DFT results

Q: What does DD-RSH-CAM give for the tungsten interstitial in zincblende CdS (remark: a lower state may be missing; this method missed its lab check on levels)?
A: The zero phonon line (hole capture at charge +2) is 1.47 eV and the relaxation energy (hole capture at charge +2) is 1.88 eV.

Task: estimate the HSE06 ΔSCF on r²SCAN+rVV10 geometries result for an F atom (in F5Mo; bonded to Mo; one of 2 alike) of the adsorbed product of the step O-H* + MoF6 → O-MoF5* + HF on hydroxylated monoclinic HfO2(-111), with 2.3 terminal OH and 2.3 bridging OH per nm² (coverage 0.76 per nm²) (remark: its lab check passed, but had no case like this; the product may have lower forms).
Answer: core-level F 1s binding energy (from the vacuum level of the adsorbate-free surface, calibrated to one measured line) 689.79 eV